Formula, Space group, Case, Functional, Remark, Result
beta-gallium(III) oxide, -, "Ti-vacancy pair (Ti_Ga–V_O), Ga site: 6-fold O coordination, mean distance 2.00 Å, O site: 3-fold Ga coordination, mean distance 1.87 Å, net moment 1 μB (q = +2) and 0 μB (q = +1), metastable geometry for q = +2", DFT-r2SCAN, one charge is never the lowest (negative U); the pair isn't bound at some charges; this method missed its lab check, (2+/1+) CTL above the VBM 0.79 eV; (2+/1+) CTL below the CBM 2.23 eV
initially adsorbate-free Ru(0001) slab with O added at an areal density of 15.9 nm⁻², -, "recoil ejection of O from the surface, outward normal impulse on an outermost oxygen atom bound to the surface via 3 ruthenium neighbors, 0.76 nm² simulation cell at 0 K", r2SCAN molecular dynamics, not checked against measurements, estimated asymptotic outward kinetic energy of O for an initial recoil energy of 4.911 eV 0.14 eV; estimated asymptotic outward kinetic energy of O for an initial recoil energy of 6.741 eV 2.04 eV
"single Cl adatom on bare CoSi2(111), ending in a Si-Co-Si trilayer", -, -, transition-state theory on rev-vdW-DF2 with r2SCAN+rVV10's prefactor, "the same calculation in r2SCAN+rVV10 missed its lab check on barriers; only a scale, as the barrier is under 3 kT", single-path hopping rate in the most favorable direction at 400 °C 3e+11 s⁻¹
monoclinic zirconium dioxide, -, "Hf-Si pair (Hf_Zr–Si_Zr), charge -1, spin 1/2, about C1 symmetry, nucleus: Zr with 7 O at 2.03 to 2.31 Å, 2.93 Å from the atom with the most spin", DFT-HSE06, the isotropic part is numerically unsure by about 3 MHz; the isotropic part lacks core polarization, isotropic component of the ⁹¹Zr hyperfine tensor -5.34 MHz
amorphous In-Zn oxide (In:Zn = 5:1), -, "O atom (of a hydroxyl; neighbours In at 2.24 Å (which has 6 O), In at 2.37 Å (6 O), In at 2.46 Å (6 O); H at 0.971 Å; 0.97 Å from the defect) at interstitial H (charge +1; as a hydroxyl; nearest metals In at 2.7 Å, Zn at 2.7 Å, In at 2.8 Å, In at 2.9 Å and In at 3.2 Å), 1 eV broadening, energy scale calibrated to ZnO's measured peak", r2SCAN with half a core hole, such values missed their lab check; a learned potential made the glass; includes a lasting rearrangement of the glass, "E_onset (O K-edge, σ = 0.25 Mb) 533.33 eV; centroid energy of the O K-edge absorption spectrum between 528 and 548 eV 539.48 eV; position of the 1st of 2 absorption peaks at the O K edge 535.8 eV; energy of the 2nd of 2 peaks in the O K-edge XANES 539.5 eV"
gas-phase dissociation SnMe3(SMe)⁺ → SnMe3 + SMe⁺ (rearranged), -, -, ωB97M-V//ωB97X-D3(BJ), not checked against measurements, D(0 K) 2.88 eV
hydroxylated wurtzite ZnO(0001) (5.6 bridging OH/nm²), -, "O atom (in HO2; bonded to O, and to 2 Zn of the surface) of the adsorbed product of the step OH* + H2O2 → OOH* + H2O, adsorption density 0.92 nm⁻²", PBEsol ΔSCF on r2SCAN+rVV10 geometries, "the slab has an unscreened polarization field; the slab's own field lowers the top's lines by roughly 0.2 eV against the substrate's; the product may have lower forms; less sure, as electrons probably drifted into a level that the hole pulls down", binding energy Eb of the oxygen 1s level with respect to the vacuum level of the surface without adsorbates (calibrated to one measured line) 534.83 eV; O 1s chemical shift referenced to the substrate's own O 1s line 1.31 eV
tantalum mononitride, P-6m2, N-site Sn (Sn_N), PBEsol on r2SCAN geometries, not checked against measurements; may not be converged with the cell's size, "Sn impurity formation energy, referenced to bulk Sn and N2 12.19 eV"
"bare tetragonal SrTiO3(001), SrO-ended", -, "ordered monolayer of the thiol C8H18S (R-SH → RS* + H*, R = octyl, H* on a surface anion)", r2SCAN+rVV10 on rev-vdW-DF2 geometries, "this kind of calculation missed its lab check; at one density or more, protons moved, so the layer isn't quite the equation's product", grafting density that minimizes the energy per molecule (candidates 3.3 and 4.95) 3.30 molecules/nm²
Cu_Ga near the a-Al2O3/a-InGa3Zn2O8 interface, -, "0.4 Å into the amorphous InGa3Zn2O8 from interface 1, at a site bonded to 4 O, Fermi level at the VBM of amorphous InGa3Zn2O8, against fcc Cu and α-Ga", DFT-HSE06, one site in one model; includes a wider rearrangement of the stack; a hybrid's energy for a metal is a doubtful reference; not checked against measurements, E^f (q = +1) 3.84 eV
TiCl4 adsorbed on Ti5Si3(0001) exposing both Si and Ti atoms, -, -, detailed balance with unit sticking on RPBE//rev-vdW-DF2, the same calculation in rev-vdW-DF2 missed its lab check on binding energies; the program warned about an electronic state, log10 k_des(200 °C) in s⁻¹ 3.1; log10 k_des(300 °C) in s⁻¹ 5.5; log10 k_des(400 °C) in s⁻¹ 7.1
S diffusion along the coincidence interface of Ir(111) with two sheets of graphene, -, "13:16 surface unit cell match, twist angle 13.9°, graphene strain -0.5% and -0.5%", rev-vdW-DF2, the same calculation in r2SCAN missed its lab check; an idealized interface, "relative energy of substitutional S, referenced to the most stable S state there 1.11 eV; ΔE of the S interstitial or interstitialcy vs. the most stable S configuration there 0.00 eV"
MoOF4·(CH3)2NNH2 reactant complex preceding gas-phase protolysis to MoO(CH3N(CH3)NH)F3 + HF, -, singlet state, r2SCAN-D4//ωB97X-D3(BJ), not checked against measurements, "H(298 K) − ΣH(free reactants, 298 K) -94.7 kJ mol⁻¹"
diamond cubic Si, Fd-3m, "Pt on Si's site next to Te on Si's site, charge +1, spin 1/2, about Cs symmetry, nucleus: Si with 4 Si at 2.35 to 2.37 Å, 5.97 Å from the atom with the most spin, mean of 2 alike", DFT-HSE06, the isotropic part lacks core polarization, ²⁹Si isotropic hyperfine coupling constant -17.6 MHz; ²⁹Si anisotropic hyperfine parameter b (with A∥ = a + 2b) -2.74 MHz
gallium(III) arsenide, F-43m, "N_As at the As core of the 30° Shockley partial dislocation, Burgers vector 1/6⟨112⟩, line along ⟨110⟩, glide plane (111), core structure: glide set, with its core atoms paired along the line, one defect per 16.0 Å of line", HSE06 on r2SCAN geometries, not checked against measurements, "stable q (core site, EF − EV = Eg/2) -2 e; most stable charge state in the bulk with the Fermi level at mid-gap 0.00 e"
beta-Si3N4, P63/m, "Hf on Si's site, charge -2", r2SCAN + T-matrix, not checked against measurements; the defect's scattering is probably a little low; a charged defect's resonance can depend on the cell's size; this method makes the pure crystal's conductivity far too high, "lowest resonant phonon-scattering frequency, sharp or broad, from the scattering phase shifts 3.1 THz"